Calculated properties

crystal, case, theory, remark, result
dissociation of adsorbed MoO(NH3)Cl into adsorbed MoO(NH2)Cl and H on Mo/N-terminated β-Mo2N(001), -, rev-vdW-DF2, -, N-H distance in the transition state (breaking bond) 1.33 Å; magnitude of the transition state's imaginary frequency (rigid slab) 1154 cm-1; net Bader charge on the adsorbate in the transition state -0.89 e; zero-point correction to the forward barrier -0.18 eV
the reaction NH* → H* + N* on N/Ti-terminated TiN(100), -, rev-vdW-DF2, -, N-H distance in the transition state (breaking bond) 1.32 Å; magnitude of the transition state's imaginary frequency (rigid slab) 1277 cm-1; net Bader charge on the adsorbate in the transition state -0.46 e; zero-point correction to the forward barrier -0.09 eV
the reaction NH2* + O* → NH* + OH* on Co/Si-terminated CoSi2(110), -, rev-vdW-DF2, -, N-H distance in the transition state (breaking bond) 1.48 Å; H-O distance in the transition state (forming bond) 1.15 Å; magnitude of the transition state's imaginary frequency (rigid slab) 693 cm-1; net Bader charge on the adsorbate in the transition state -2.32 e; zero-point correction to the forward barrier -0.14 eV
reaction N2H4* + F* → NH2NH* + HF* on Mo(110) precovered with 10.7 F per nm², surface cell area 1.12 nm², rev-vdW-DF2, "the layer has a lower arrangement that the search missed; the layer rearranges into a higher form than its reference, and a lower one may exist", N-H distance in the transition state (breaking bond) 1.49 Å; H-F distance in the transition state (forming bond) 1.05 Å; magnitude of the transition state's imaginary frequency (rigid slab) 155 cm-1; net Bader charge on the adsorbate in the transition state -0.45 e; zero-point correction to the forward barrier -0.12 eV
reaction N(CH3)2* + N2H4* → HN(CH3)2* + NH2NH* on N-terminated ε-TaN(10-11), -, rev-vdW-DF2, -, N-H distance in the transition state (breaking bond) 1.25 Å; N-H distance in the transition state (forming bond) 1.40 Å; magnitude of the transition state's imaginary frequency (rigid slab) 1087 cm-1; net Bader charge on the adsorbate in the transition state -0.52 e; zero-point correction to the forward barrier -0.12 eV
"H-transfer step from adsorbed NH2 to the Rh(111) surface, NH2* → NH* + H*", -, rev-vdW-DF2, -, N-H distance in the transition state (breaking bond) 1.41 Å; magnitude of the transition state's imaginary frequency (rigid slab) 1095 cm-1; net Bader charge on the adsorbate in the transition state -0.36 e; zero-point correction to the forward barrier -0.18 eV
surface reaction CHNH2* → CHNH* + H* on the Si-terminated MnP-type RhSi(011) surface (axes b < a < c), -, rev-vdW-DF2, "the barrier may be too low, as DFT didn't follow the whole path", N-H distance in the transition state (breaking bond) 1.59 Å; magnitude of the transition state's imaginary frequency (rigid slab) 410 cm-1; net Bader charge on the adsorbate in the transition state -0.47 e; zero-point correction to the forward barrier -0.19 eV
CHNH(ads) → HCN(ads) + H(ads) on Si-terminated PtSi(011) (axes b < a < c), -, rev-vdW-DF2, -, N-H distance in the transition state (breaking bond) 1.78 Å; magnitude of the transition state's imaginary frequency (rigid slab) 575 cm-1; net Bader charge on the adsorbate in the transition state -0.90 e; zero-point correction to the forward barrier -0.21 eV